MgIn₂ZnF₆ (space group No. 225) by GGA-PBEsol -> theoretical E_gap 2.63 eV
ordered Mg₀.₂Zn₀.₈S (space group No. 119) by DFT-LDA -> theoretical E_gap 2.29 eV
NaInP₂Se₃S₃ (space group No. 1) by M08-SO -> theoretical E_gap 4.42 eV
MnTlSn (space group No. 107) by sX-LDA -> theoretical E_gap 0.00 eV